Computed values

crystal; symmetry; system; functional; remark; result
zinc-blende GaAs; F-43m; vacancy of As, charge +2, spin 1/2, about C3v symmetry; HSE06; this charge is never the stable one; "integrated spin density summed over all As sites 0.20 electrons; integrated spin density summed over all Ga sites 0.80 electrons"
adsorbate-free Si(001)-(2×1); -; reaction BH3(g) → BH2* + H* (dissociative adsorption) at facing atoms of two dimer rows (bare Si and bare Si), 2.36 nm² slab cell; transition-state theory on r2SCAN+rVV10; "this method missed its lab check on barriers; the path was followed in a higher electronic state"; "log₁₀ of the first-order rate constant for reaction from the adsorbed state, in s⁻¹, at 400 °C 7.9; log₁₀ of the first-order rate constant for reaction from the adsorbed state, in s⁻¹, at 600 °C 8.8; log₁₀ of the first-order rate constant for reaction from the adsorbed state, in s⁻¹, at 800 °C 9.4; log₁₀ of the first-order rate constant for reaction from the adsorbed state, in s⁻¹, at 1000 °C 9.8"
bixbyite In2O3; Ia-3; Ti on In's site, C2-symmetric In site, charge +1, no free-carrier scattering, 1e20 defects/cm³; HSE06 (partly with r2SCAN force constants) + T-matrix and Boltzmann transport; "the same calculation in r2SCAN missed its lab check on dopants that give free carriers; the defect's scattering is probably a little low"; lattice thermal conductivity at 300 K with defect scattering from force-constant changes only 12.2 W/m-K
the gas-phase ion-pair formation e⁻ + HfF3(NH2) → HfF2(NH2)⁺ + F⁻ + e⁻; -; -; B2GP-PLYP-D3(BJ)//ωB97X-D3(BJ); not checked against measurements; 0 K thermochemical threshold energy 10.74 eV
Ru; P63/mmc; zinc solute on a ruthenium site at an edge ⟨a⟩ dislocation on the basal plane, b = 1/3⟨11-20⟩, line direction ⟨1-100⟩, slip plane (0001), one defect per 9.3 Å of dislocation line; RPBE on PBEsol geometries; the same calculation in r2SCAN missed its lab check in other metals; E_b to the dislocation, positive if attractive 1.09 eV
wurtzite Ga0.75Sc0.25N with O on 6.25% of the anion sites and compensating vacancies on 2.08% of the cation sites; -; stress-free, one quasi-random Ga35Sc12N45O3 cell, uniform polarization reversal through the layered hexagonal structure; HSE06 on r2SCAN+rVV10 geometries; -; calculated band gap E_g (at the transition state) 2.87 eV
amorphous Al2O3 with 7.2 OH/nm²; -; reaction O-H* + WOCl4 → O-WOCl3* + HCl, surface cell area 1.11 nm², p = 10 Pa; transition-state theory on HSE06-D3(BJ)//r2SCAN+rVV10; "r2SCAN+rVV10 missed its lab check on sticking probabilities; a higher saddle may lie on the way; includes a surface proton's move; one patch of a glass that a learned potential made; other bonds change too; the slab has a lower form"; "Arrhenius activation energy referenced to the adsorbed state at 250 °C 0.32 eV; log10 of the first-order rate constant for reaction of the adsorbed species, in s⁻¹, at 250 °C 10.2"
the reactant complex of the gas-phase reaction Mo(N(CH3)2)4 + SiH3OH → Mo(N(CH3)2)3(OSiH3) + HN(CH3)2; -; "singlet; second reactant: a molecular model of a lone silanol, in its smallest model; surface modeled: silica"; ωB97X-D3(BJ); -; "entropy with respect to the infinitely separated reactants (298 K, 1 bar) -206.6 J/(mol K); length of the additional N-Si bond between the two reactants 2.03 Å; N-Si Mayer bond order (extra bond between the reactants) 0.55; Hirshfeld charge of the first reactant fragment 0.17 e"
H_i in a-In-Ga-Zn-O (In:Ga:Zn = 2:1:2); -; -; r2SCAN; "a learned potential made the glass; not checked against measurements; some of its traps are shallow in r2SCAN, and may ionise in a larger cell"; standard deviation over sites of the energy difference ΔE (hydroxyl adjacent to two trapped electrons minus hydride) at charge -1 0.34 eV
the gas-phase reaction Co(Me-amd)2 → Co + CH3NC(CH3)N(CH3)N(CH3)C(CH3)NCH3; -; Me-amd: N,N'-dimethylacetamidinate; optB88-vdW//PBE0-D3(BJ); "not checked against measurements; a ground state's spin is unsure"; 298 K enthalpy of reaction 428.4 kJ/mol
bare Cu(111); -; "HfCl4 adsorbed on a full inhibitor layer of benzotriazole (bound by benzotriazole → C6H4N3* + ½ H2; 4.7 per nm²), 1.48 nm² cell, gas at 10 Pa"; transition-state theory on optB88-vdW//r2SCAN+rVV10; "not checked against measurements; with estimated vibrations"; log₁₀ of the equilibrium fractional surface coverage of the undissociated molecule at 250 °C, reactions excluded -9.2
interstitial metal atom, Cu, in organosilicate low-k dielectric (SiCOH) with [CH3]/[Si] = 2/3; -; energetically preferred site of each cell, arithmetic mean over cells; r2SCAN+rVV10 on r2SCAN geometries; "not checked against measurements; the glass is a bond-switching model; inside a band"; (+1/+2) level relative to the valence band maximum -0.06 eV
the gas-phase dissociative electron attachment e⁻ + SnCl2I → SnCl2⁻ + I; -; -; CCSD(T)//ωB97X-D3(BJ); not checked against measurements; 0 K thermochemical threshold energy -0.90 eV
amorphous Si3N4 with 4.3 NH2 and 4.3 NH per nm²; -; reaction HCOOH → O2CH* + H* (by O-H scission, opening one of the surface's Si-N bonds), 1.16 nm² cell, gas at 10 Pa; transition-state theory on r2SCAN+rVV10; "this method missed its lab check on sticking probabilities; its edge-sharing tetrahedra may be unusually reactive; one patch of a glass that a learned potential made; the product can fall back, so it assumes a further step that takes 1 s; the saddle may be that of another motion; the slab has a lower form; with estimated vibrations"; "log10 of the site-normalised net rate (s⁻¹) at 150 °C, parallel reactions not considered -2.4; log10 of the site-normalised net rate (s⁻¹) at 250 °C, parallel reactions not considered -4.5; log10 of the site-normalised net rate (s⁻¹) at 350 °C, parallel reactions not considered -5.9; log10 of the site-normalised net rate (s⁻¹) at 450 °C, parallel reactions not considered -6.9"
loss of one F atom from adsorbed W(C2H5)F3 to the W(110) surface, leaving W(C2H5)F2* and F*; -; -; r2SCAN+rVV10//rev-vdW-DF2; this method puts whole depositions too far uphill; reaction energy relative to isolated adsorbed species, without coadsorbate interactions -0.15 eV
a-InGaZnO4 at a low density of 5.53 g/cm³; -; "In atom (with a share of the trapped electrons; neighbours O at 2.12, 2.18, 2.25 and 2.41 Å; nearest metal In at 2.84 Å; 1.97 Å from the defect) at an O vacancy holding one H (charge -1; as H on metal; the missing O was bonded to 4 In; nearest metals In at 1.9 Å, In at 2.0 Å, In at 2.5 Å, In at 2.7 Å and Ga at 3.6 Å)"; r2SCAN; "a learned potential made the glass; metals trap two of the electrons, and in HSE06 such forms are almost never as stable as charge +1; includes a lasting rearrangement of the glass"; n_s(defect) − n_s(no defect) within the same atom's sphere 0.13
amorphous SiO2 with 4.1 OH per nm²; -; "band of the O-H stretch of hydrogen-bonded OH bonded to Si (the lower in wavenumber of 2 such; one mode per cell) at the reacting site after the step O-SiHCl2* + H2O → O-SiHCl(OH)* + HCl (earlier: SiHCl3 binds at O-H and loses Cl as HCl), 1.5 nm² cell"; rev-vdW-DF2; "one small patch, and a learned potential made the glass; the product may have lower forms"; average length of the stretching bonds 1.005 Å
rearranged Hf(SiCl3)Cl3⁺ → Hf(SiCl3)Cl2 + Cl⁺ (gas phase); -; -; ωB97M-V//ωB97X-D3(BJ); not checked against measurements; energy change on dissociation at 0 K 9.79 eV
Si–C bond hydrolysis of the low-k SiCOH model cluster SiF3-CH3 in liquid water; -; associative route in pure H₂O, 3 explicit waters in addition to the reactants; r2SCAN-D4/SMD//B3LYP-D4; this method missed its lab check; "relative Gibbs energy of the pre-reactive complex (25 °C, separated reactants as zero) 20.6 kJ/mol; ΔG of TS1 for Si-O bond formation at 25 °C with respect to the separate reactants 32.1 kJ/mol; free energy ΔG of the reaction intermediate referenced to infinitely separated reactants (adduct, 25 °C) 28.5 kJ/mol; second transition-state free energy at 25 °C for silicon–carbon bond cleavage with 2 hydrogen transfers, referenced to infinitely separated reactants 134.0 kJ/mol; Gibbs free energy of the product complex relative to the separated reactants at 25 °C -66.1 kJ/mol"
gas-phase dissociative electron attachment e⁻ + tBu-amd → (CH3)3CNCNC(CH3)3⁻ (as loosely held pieces) + CH3; -; parent molecule: the neutral radical of the N,N'-di-tert-butylacetamidinato ligand; PBE0-D3(BJ)//ωB97X-D3(BJ); not checked against measurements; 0 K thermochemical threshold energy 0.96 eV
amorphous HfO2 with 6.7 OH/nm²; -; "reaction [C5H7O2]* + Hf(OtBu)4 → OtBu* + [C5H7O2]Hf(OtBu)3* (Hf(OtBu)4 = tetrakis(tert-butoxo)hafnium) at a full inhibitor layer of acetylacetone (enol) (bound by Hacac + OH* → C5H7O2* + H2O; 3.3 per nm²), less one molecule per cell,, surface cell area 1.19 nm², p = 10 Pa"; transition-state theory on r2SCAN+rVV10; "not checked against measurements; an unconfirmed saddle; crowded by its periodic images; one patch of a glass that a learned potential made; with estimated vibrations"; "log10 of the attempt frequency for reaction from the adsorbed state in s⁻¹ at 250 °C 8.8; log10 of the first-order rate constant for reaction of the adsorbed species, in s⁻¹, at 250 °C -8.6"
TiAl3; I4/mmm; vacancy-mediated migration of Ni, Al-site substitutional–vacancy pair, vacancy also on the Al site; optB86b-vdW on r2SCAN geometries; the same calculation in r2SCAN missed its lab check; extrinsic diffusion activation energy (fixed vacancy concentration) 0.99 eV
isolated neutral C–Sr atom pair; -; lowest electronic state found, classical scattering, repulsive part of the potential, Sr projectile on a stationary C target, lab-frame energy; scalar-relativistic r2SCAN; not checked against measurements; "nuclear stopping cross-section ε_n at an incident energy of 829 eV 443 eV Å²; nuclear stopping cross-section ε_n at an incident energy of 2488 eV 764 eV Å²; nuclear stopping cross-section ε_n at an incident energy of 8295 eV 1150 eV Å²; nuclear stopping cross-section ε_n at an incident energy of 24885 eV 1480 eV Å²"
initially bare Pt(110), after adsorbing 4.6 Cl per nm²; -; 0.87 nm² cell; r2SCAN+rVV10; "its electronic state is in doubt; r2SCAN+rVV10's magnetism here may be an artefact"; "average Bader charge, before surface modification, on surface Pt atoms that receive 1 added Cl -0.03 e; mean net atomic charge (Bader) after modification, surface Pt with 1 added Cl neighbors 0.13 e; mean d(Pt–Pt) of intact back bonds, pre-modification, surface Pt receiving 1 added Cl 2.706 Å; final mean length of surviving Pt–Pt back bonds at surface Pt coordinated by 1 added Cl 2.732 Å"
monoclinic (P21/c) ZrO2 with Lu on 12.5% of the cation sites and compensating vacancies on 3.12% of the O sites; -; stress-free, one quasi-random Zr28Lu4O62 cell; PBEsol; not checked against measurements; ΔE relative to the polar Pca2_1 phase -38.2 meV per formula unit
the gas-phase reaction Mg(OtBu)2 → Mg(OtBu) + OtBu; -; -; r2SCAN-D4//PBE0-D3(BJ); not checked against measurements; bond-breaking enthalpy at 298 K 371.2 kJ/mol
pre-reaction complex of the gas-phase ligand exchange WOCl4 + Al(C2H5)3 → WO(C2H5)Cl3 + Al(C2H5)2Cl; -; singlet spin state; PW6B95-D3(BJ)//ωB97X-D3(BJ); not checked against measurements; ΔH(298 K) relative to separated reactants -58.5 kJ/mol
tetragonal P42/nmc Hf0.5Zr0.5O2 with Gd substituting 6.25% of the cation sites and charge-compensating vacancies on 1.56% of the O sites; -; on a (001) polar-phase template at -1% epitaxial strain, in its own energetically favored orientation, one Hf15Zr15Gd2O63 quasirandom configuration; PBEsol; "the same calculation in r2SCAN+rVV10 missed its lab check; the tetragonal cell is distorted, and is tetragonal only on average"; ΔE vs. polar Pca21 film 24.5 meV per formula unit
InAs (F-43m) with Bi replacing 1.56% of the As atoms (2.8×10²⁰ cm⁻³); -; neutral dopant repeated periodically, cell clamped at the dopant-free r2SCAN+rVV10 lattice, SO coupling ignored; LAK on r2SCAN geometries; not checked against measurements; "calculated undoped host band gap 0.589 eV; calculated E_g between filled and empty bands (doped supercell, sampled k-points) 0.549 eV"
H–acac bond cleavage in adsorbed Hacac to give acac* and H* on the (111) face of Rh; -; Hacac: acetylacetone (enol), acac: acetylacetonate; rev-vdW-DF2; -; "d(O–H) at the transition state for the bond being cleaved 1.39 Å; absolute value of the transition-state imaginary frequency, frozen slab 1100 1/cm; total net Bader charge of the adsorbed species in the TS geometry -0.57 e; ZPE(TS) − ZPE(reactant state) -0.19 eV"
gas-phase oxygen transfer MoCp2 + N2O → MoOCp2 + N2; -; -; PBE0-D3(BJ)//ωB97X-D3(BJ); "the same calculation in ωB97M-V missed its lab check on activation energies; spin-contaminated"; enthalpy of the singlet transition state relative to the separated reactants at 298 K -29.6 kJ/mol
near-interfacial oxygen vacancy in the Si2N2O/Si(001) system; -; a-Si2N2O side, 2.8 Å from interface 2, site with 2 Si nearest neighbors; HSE06; one site in one model; "net spin magnetic moment in charge state 0 0.00 μB; shortest Si-Si distance across the vacancy in charge state 0 2.59 Å"